DFT results

r2SCAN+D3(BJ) run on ilmenite-type MgSiO3 finished: calculated widest gap near the Fermi level = 7.144 eV, calculated gap between filled and empty levels = 7.144 eV [expt.: MgSiO3 (enstatite, Pbca): band gap = 8.8 eV (300 K, normal-incidence specular reflectance)]
HSE run on MgLaIr2Ge2 (P-3m1), (10-10) surface, 11.2 Å film finished: work function = 4.56 eV
SevenNet-0 (machine-learned potential) run on LiTaRuSi (F-43m) finished: energy of formation = -0.30 eV per atom
r²SCAN run on altaite (PbTe), Hf substitutional on Pb (Hf(Pb)), substitution level 1/16 finished: lattice constant a = 6.516 Å, mean distance from the doped site to its 6 nearest neighbours = 2.955 Å, change in volume per atom = -0.990 %